| crystal | space group | theory | magnetic moment on the plutonium atom [Bohr magnetons] |
|---|---|---|---|
| La3PuO4Cl4 | Pmm2 | r2SCAN meta-GGA | 4.37 |